Computed values

| formula | symmetry | case | measured | functional | remark | result |
|---|---|---|---|---|---|---|
| (1 0 3)-oriented BaBi₂Ta₂O₉ surface | I4/mmm | - | - | r2SCAN | - | surface energy σ 0.9 J/m² |
| CaWO₄ | I4₁/a | temperature: 300 | thermal conductivity = 4.6 W/(m K) (single crystal) | HSE06 | - | κph at 300 K along the most thermally conductive direction, from the BTE at the HSE06 level 2.42 W/m·K; directionally averaged lattice thermal conductivity κL of the isotopically pure crystal at 300 K from the HSE06 phonon BTE 2.39 W/m·K; τ_4ph⁻¹/τ_tot⁻¹ for heat-carrying phonons at T = 300 K (HSE06, Boltzmann equation) 5.7 %; Λ at κ_cum/κL = 0.5 (HSE06 phonon BTE, 300 K) 7.5 nm; lattice contribution to the a-axis thermal conductivity at 300 K (HSE06 + BTE) 2.42 W/m·K; HSE06 phonon thermal conductivity in the b direction at 300 K from Boltzmann transport theory 2.42 W/m·K |
| Fe₄Zn | R3̄m | - | - | r2SCAN | - | site magnetic moment (max.) 2.76 μ_B; net magnetization 1.99 T; unsigned degree of spin polarisation at EF 36 %; energy advantage of parallel spin alignment over the best alternative arrangement 93 meV per magnetic atom |
| Sr₂BiO₄ | Pbam | - | - | r2SCAN | - | formation energy per atom -2.3 eV atom⁻¹ |
| Ta₃GaC₂ | P6₃/mmc | - | - | r2SCAN | - | density ρ 13.45 g/cc; energy relative to competing phases -7 meV atom⁻¹; cohesive energy 7.59 eV atom⁻¹; density of states at the Fermi level 0.08 per eV per atom |
| Zr3InN | Pm-3m | - | - | r²SCAN, from the Fermi surface | - | mean plasma frequency 2.24 eV |
| (0 0 1)-oriented HfZr₂C₃ surface | Immm | - | - | r2SCAN | - | WF 4.1 eV |
| (0001)-oriented hexagonal FeGe surface | P6/mmm | - | - | r2SCAN | - | surface energy σ 1.1 J/m² |
| chalcopyrite AgGaTe₂ | - | - | - | r2SCAN | - | net magnetic moment μ 0.0 Bohr magnetons per atom |
| Na₂CaP₄O₁₂ | P4/nbm | - | - | PBE0 | without LO-TO splitting | top zone-centre optical mode 1291 1/cm |
| rock-salt MgSe | Fm3̄m | temperature: 300 | - | PBEsol | - | phonon thermal conductivity κph in the best heat-conducting direction at 300 K (Boltzmann transport, PBEsol functional) 10.97 W/m·K; κl,avg (300 K, isotopically pure, BTE, PBEsol) 11.28 W/m·K; four-phonon scattering fraction for heat-carrying phonons at 300 K (BTE, PBEsol) 21.1 %; thermal-conductivity-weighted median phonon mean free path Λ50 at 300 K (Boltzmann transport, PBEsol) 89.5 nm; κL along a at 300 K (PBEsol, phonon BTE) 10.97 W/m·K; κL along b at 300 K (BTE, PBEsol) 10.97 W/m·K |
| Fe2AlO2(BO3) | Pbam | - | - | Boltzmann equation in r²SCAN+U | - | relative contribution of phonon coherences to the lattice thermal conductivity at 600 K (BTE, r2SCAN+U) 19.53 %; mean relative phonon linewidth at 600 K (BTE, r2SCAN+U) 3.70 % |